{"formula": "amorphous SiO2 with 4.1 OH per nm²", "case": "reaction O-H* + Ru(C6H6)(chd) → O-Ru(C6H6)(chd·H)* (Ru(C6H6)(chd) = (benzene)(1,3-cyclohexadiene)ruthenium) at a full inhibitor layer of bis(dimethylamino)dimethylsilane (bound by SiMe2(NMe2)2 + H* → SiC4H12N* + C2H7N; 2.1 per nm²), less one molecule per cell,, 1.45 nm² cell, gas at 10 Pa", "xc": "transition-state theory on rev-vdW-DF2//r2SCAN+rVV10", "remark": "not checked against measurements; from a constrained structure, not a true saddle; one patch of a glass that a learned potential made; the product can fall back, so it assumes a further step that takes 1 s; the reference layer relaxed to a lower form; the slab has a lower form; with estimated vibrations", "log10 of the net rate per site in s⁻¹, ignoring competing reactions (150 °C)": -16.4, "log10 of the net rate per site in s⁻¹, ignoring competing reactions (250 °C)": -15.1, "log10 of the net rate per site in s⁻¹, ignoring competing reactions (350 °C)": -15.1}
{"formula": "amorphous Si3N4 with 4.3×10¹⁴ cm⁻² NH2 and 4.3×10¹⁴ cm⁻² NH", "case": "reaction N-H* + MoOF4 → N-MoOF3* + HF at a full inhibitor layer of acetic acid (bound by AcOH + NH2* → C2H3O2* + NH3; 4.3 per nm²), less one molecule per cell,, supercell area 1.16 nm², p_gas = 10 Pa", "xc": "transition-state theory on r2SCAN+rVV10", "remark": "not checked against measurements; its edge-sharing tetrahedra may be unusually reactive; one patch of a glass that a learned potential made; the slab has a lower form; with estimated vibrations", "log10 of the net rate per site in s⁻¹, ignoring competing reactions (250 °C)": 1.6, "log10 of the net rate per site in s⁻¹, ignoring competing reactions (400 °C)": 1.3, "log10 of the net rate per site in s⁻¹, ignoring competing reactions (550 °C)": 1.2}